First-principles data

| Crystal | Symmetry | Case | Method | Remark | Result | measured |
|---|---|---|---|---|---|---|
| monoclinic ordered Si0.5Ge0.125Sn0.375 | Cm | -3% uniaxial deformation along [100] | r2SCAN | - | lowest optical phonon at the zone centre (negative if imaginary) 60.86 cm⁻¹ | - |
| AlS | Pnnm | - | r2SCAN | - | volume 23 Å³/atom | - |
| hexagonal SrCaOTe | P63mc | - | HISS | - | mean electron mass 0.38 m_e | - |
| orthorhombic Sc2OS2 | Cmc21 | - | HSE06+D3(BJ) | - | bulk modulus 120 GPa | - |
| trigonal In3N2P | P3m1 | +1% uniaxial deformation along [11-20] | PBEsol | - | density of states within about 0.4 eV of the Fermi level 0.075 states/eV per atom; energy relative to the unstrained cell 0.642 meV/atom; uniaxial stress, positive in tension 1.091 GPa | - |
| WCo2B4 | Immm | - | PBEsol | without LO-TO splitting | top optical phonon 832 cm-1 | - |
| tetragonal VIr | P4/mmm | at the lattice parameters of VNi | r2SCAN | - | density of states within about 0.2 eV of the Fermi level 0.875 states/eV per atom; mean Fermi velocity 5.993 10⁵ m/s | - |
| BaCaSi4 | I-4m2 | - | PET-OMat-S (machine-learned potential) | - | lowest optical phonon at the zone centre (negative if imaginary) 109.2 cm⁻¹ | - |
| rhombohedral Hg7S5SeTe | R3m | - | LDA | doubtful | density of states within about 0.4 eV of the Fermi level 0.369 states/eV per atom | - |
| rhombohedral Sc3InS6 | R3 | - | PBEsol | - | static permittivity 23 | - |
| SrMg2As2 | I4/mmm | - | HSE06 | - | theoretical band gap 1.0 eV | - |
| cubic Au3VTe4 | P-43m | - | PBEsol | doubtful | mean electronic relative permittivity 13.30; long-wavelength refractive index (mean over directions) 3.648 | - |
| BeSe | P4/nmm | +0.5% uniaxial strain along [100] | PET-OMAD-S+D3(BJ) (machine-learned potential) | - | lowest optical phonon at the zone centre (negative if imaginary) 135.2 cm⁻¹ | - |
| tetragonal Au4GeBi2S | I4/mmm | - | r2SCAN+D3(BJ)-ATM | - | energy of formation 0.1 eV/atom | - |
| Y3H3I2ClBr3 | Cm | - | rVV10 | - | lowest optical phonon at the zone centre (negative if imaginary) 80.92 cm⁻¹ | - |
| triclinic Bi4O7 | P-1 | biaxial ε∥ = +3%, (100) plane | SevenNet-l3i5 (machine-learned potential) | - | energy relative to the unstrained cell 12.29 meV/atom; mean in-plane stress, positive in tension 3.794 GPa | - |
| rhombohedral PbGe4S2Se3 | R3m | - | PET-OMAD-S (machine-learned potential) | - | energy of formation -0.3 eV/atom | - |
| tetragonal Cs2RuBr5Cl | I4mm | - | PBEsol | - | Poisson's ratio (Hill average) 0.277; longitudinal speed of sound in a polycrystal 2.083 km/s; transverse speed of sound in a polycrystal 1.157 km/s; elastic Debye temperature 120.9 K | - |
| orthorhombic Hf2CrN | Immm | - | PBEsol | - | net moment 0.1 μB/atom | - |
| In2B4P3Sb3 | P3m1 | - | PET-OMAD-S (machine-learned potential) | - | energy of formation 0.2 eV/atom | - |
| rhombohedral magnesium cyanamide | R-3m | - | RPA@r2SCAN | - | energy of formation -0.7 eV/atom | formation enthalpy = -61 kcal/mol (298 K) |
| TiGeAs | P4/nmm | - | MS0 | - | volume 16 Å³/atom | - |
| MgGeN2 | R3m | - | r2SCAN | - | mean electron mass 0.16 m_e | - |
| MgAuZn2 | P4/mmm | - | LDA+SOC | - | theoretical band gap 0.0 eV | - |